compound  space group  system  theory  electronic DOS in a window of about ±0.2 eV centered on the Fermi energy [states/eV per atom]
Ta3W4  I4/mmm  (001) surface, 11.3 Å film  r²SCAN  0.911